First-principles data

DFT-LDA gives a Bi dopant on a Zr site (Bi_Zr) (4-fold site) in orthorhombic Zr3TiO8 (Fmm2) (1 in 6) (remark: doubtful: it includes the strain energy of another functional's geometry) a substitution energy of 8.4 eV.
PET-OMat-S (machine-learned potential) gives Sr substituting for La (next to 3 Rh) in La8Rh3Co (R-3m) (1 in 16) a substitution energy of 0.5 eV.
GAM gives a S dopant on a Se site (S_Se) (6-fold site) in rhombohedral Bi3Se4 (R-3m) (1 in 16) (remark: doubtful: it includes the strain energy of another functional's geometry) a substitution energy of 0.1 eV.
r2SCAN meta-GGA gives a Pt dopant on a Rh site (Pt_Rh) in tetragonal CaRh4P3 (P4/mmm) (1 in 16) a substitution energy of 0.7 eV.
HSE06 hybrid DFT predicts that a Ti dopant on a vanadium site (Ti_V) in monoclinic V2CdCl6 (C2/m) (1 in 6) (remark: not the ground state; doubtful: it includes the strain energy of another functional's geometry) has a substitution energy of 0.2 eV.
r2SCAN meta-GGA predicts that a Sb dopant on a Ge site (Sb_Ge) in trigonal Mg3Sc3CuGe2 (P31m) (1 in 6) has a substitution energy of 0.1 eV.
DFT-LDA predicts that Pb substituting for Sn in UAu2Sn (R-3m) (1 in 8) (remark: doubtful: it includes the strain energy of another functional's geometry) has a substitution energy of 0.6 eV.
r²SCAN+D4 predicts that Te substituting for P (next to 4 In) in In2Ga5P3Sb4 (Cm) (1 in 9) (remark: doubtful) has a substitution energy of 0.6 eV.
DFT (PBEsol) predicts that a W dopant on a Pd site (W_Pd) in cubic PdSe2 (1 in 8) has a substitution energy of 0.3 eV.
DFT (PBEsol) predicts that Po substituting for S in In2S2Se (I41md) (1 in 16) has a substitution energy of 0.9 eV.
r²SCAN+SOC predicts that a W dopant on a Ca site (W_Ca) in tetragonal CaMgY2 (P4mm) (1 in 8) (remark: doubtful: it includes the strain energy of another functional's geometry) has a substitution energy of 3.0 eV.
revTPSS predicts that a P dopant on an As site (P_As) in triclinic InAl3AsSb3 (P1) (1 in 4) (remark: doubtful: it includes the strain energy of another functional's geometry) has a substitution energy of 0.0 eV.